DFT results

When Na3Ag3Sb2 (space group R-3m) (-1% uniaxial strain along [0001]) is calculated with rev-vdW-DF2, the cell volume per atom is 26.0 Å³ per atom.
When lanthanum fluoride selenide (space group R3̄m) is calculated with SevenNet-0 (machine-learned potential), the bulk modulus K is 63 GPa.